Calculated properties

Compound	Space group	System	Functional	Remark	Result
MgMnFe2N	P4/mmm, No. 123	-	DFT-LDA	-	theoretical band gap Eg 0.0 eV
MoCl6	P-31m, No. 162	at 1 GPa	evGW0@r2SCAN	-	theoretical minimum direct energy gap 2.636 eV
In7GaSe4S4	P3m1, No. 156	-	PET-MAD-S 1.6+D3(BJ) (machine-learned potential)	without LO-TO splitting	maximum zone-center phonon frequency (no LO-TO splitting) 296 cm-1
CrCo2Ni9	P4/mmm, No. 123	-	DFT-LDA	-	net magnetic moment μ 0.7 μB/atom
TaRuCo2	P4/mmm, No. 123	+1.2% uniaxial strain along [100]	r2SCAN meta-GGA	-	lowest optical-branch frequency at the BZ center (negative for an imaginary mode) 143.5 cm-1
NbRhCo4	F-43m, No. 216	spins parallel	MS-PBEl	-	net magnetic moment μ 1.1 μB/atom
La3LuSc2O9	P3m1	-	SevenNet-0 (machine-learned potential)	-	elastic stiffness constant C11 119.9 GPa; elastic stiffness constant C12 205.5 GPa; elastic stiffness constant C13 90.49 GPa; elastic stiffness constant C33 155.5 GPa; elastic stiffness constant C44 47.10 GPa
ThCu2As2	P-3m1, No. 164	on the lattice of ThCu2P2	DFT (PBEsol)	-	elastic stiffness constant C11 257.3 GPa; elastic stiffness constant C12 122.9 GPa; elastic stiffness constant C13 123.2 GPa; elastic stiffness constant C33 256.3 GPa; elastic stiffness constant C44 -60.94 GPa
Ta4Os2NiPdSn4	I-4, No. 82	+1.5% biaxial strain in the (001) plane	HSE06 hybrid DFT	-	strain perpendicular to the (001) plane -1.324 %
ZrRhP	Pnma	-	HSEsol	-	mean atomic volume 15 A^3/atom
K3Ag3SbAs	R3m	at 4.5 GPa	GW (G₀W₀@HSE06)	-	strong optical absorption onset E_onset at 10 μm⁻¹ 2.207 eV; power reflection coefficient at 589 nm 33.04 %; n at 589 nm 3.666; k (589 nm) 0.356; n at 193 nm 1.259; k (193 nm) 1.552
K5H4Cl	R-3m	-	WC	doubtful	hole eff. mass (directional harmonic avg.) 2.813 m₀
Mg3Hg2Se5	I-4m2	-	DFT (PBEsol)	-	hole eff. mass (directional harmonic avg.) 0.268 m₀
HfSTe	P2/m, No. 10	-	HSE06 hybrid DFT	-	theoretical band gap Eg 0.0 eV
Y3ScO6	R3, No. 146	-0.8% uniaxial strain along [0001]	HSE06 hybrid DFT	doubtful	hole eff. mass (directional harmonic avg.) 2.481 m₀
Al4Te4BrClI2	P1	-	PBEsol+D3(BJ)	-	electron band mass 0.38 m₀
Tl2FeSe2	Ibam, No. 72	on the lattice of K2FeSe2	r2SCAN meta-GGA	-	net magnetic moment μ 0.8 μB/atom
YSc2Al2N5	C2/m, No. 12	+1% biaxial strain in the (001) plane	DFT-LDA	-	theoretical minimum direct energy gap 1.029 eV
Cr2NiAg	P4/mmm	on the lattice of Cr2NiCu	DFT-LDA	-	average DOS within approximately ±0.4 eV of the Fermi level 1.088 states/eV per atom; largest on-site spin moment 0.601 μB; MAE (positive for easy axis) 0.004 meV per atom; magnetocrystalline anisotropy energy density (positive for an easy axis) 0.053 MJ/m³; orbital magnetic moment μL of the most magnetic species 0.000 μB
Pd2Ge	P4/nmm, No. 129	-	r2SCAN meta-GGA	-	mean atomic volume 16 A^3/atom
Li2AlGaSSe3	P1, No. 1	-	r2SCAN meta-GGA	-	mean atomic volume 22 A^3/atom
Bi7SbTe12	Pm, No. 6	-	PET-OMAD-S+D3(BJ) (machine-learned potential)	-	polycrystalline shear modulus in the Voigt-Reuss-Hill approximation 17.91 GPa; modulus of elasticity (Hill average) 47.14 GPa; ν (Hill average) 0.316; aggregate compressional wave velocity VP 2.808 km s⁻¹; transverse acoustic velocity vT in polycrystalline form 1.456 km s⁻¹; θD from the mean sound velocity 155.1 K
NbAg2	Immm, No. 71	on the lattice of NbPd2	WC	-	average DOS within approximately ±0.2 eV of the Fermi level 0.591 states/eV per atom; Fermi velocity averaged over the Fermi surface 3.954 10⁵ m/s
MgBH5	C2/c	-	SevenNet-l3i5 (machine-learned potential)	-	mean atomic volume 10 A^3/atom
ZrVSb	I4/mmm, No. 139	-	DFT (PBEsol)	-	theoretical band gap Eg 0.0 eV
Mg3In2O6	R3m, No. 160	-	SevenNet-l3i5 (machine-learned potential)	-	lowest optical-branch frequency at the BZ center (negative for an imaginary mode) 56.76 cm-1
FeSi2	Fm-3m	+1% biaxial strain in the (111) plane	PBEsol+DMFT	-	largest local d moment surviving at long times in the paramagnet 0.299 μB; maximum equal-time d-shell moment 1.604 μB; mass enhancement factor 1.341
PbSrHf2O6	P4/mmm, No. 123	at 6 GPa	r2SCAN meta-GGA	-	lattice parameter a 4.069 Å; unit cell dimension c 8.142 Å; mass density 9.211 g cm⁻³; average nearest-neighbor distance ⟨dNN⟩ 2.199 Å; ⟨d⟩ from the Hf site to its 6 NNs 2.035 Å
Sc4CSeS2	Fmmm, No. 69	-	r2SCAN meta-GGA	-	average DOS within approximately ±0.4 eV of the Fermi level 0.361 states/eV per atom
Zr2V2C3N	R-3m, No. 166	-	r2SCAN meta-GGA	-	mean atomic volume 11 A^3/atom
CaMnAs2	I4/mmm, No. 139	at 1.5 GPa	GAM	-	net magnetic moment μ 0.0 μB/atom
IrPd8	I4/mmm, No. 139	on the lattice of IrFe8	HSE06 hybrid DFT	doubtful: it relaxed to a cell whose proportions differ from the given one's by over 8%	average DOS within approximately ±0.2 eV of the Fermi level 0.991 states/eV per atom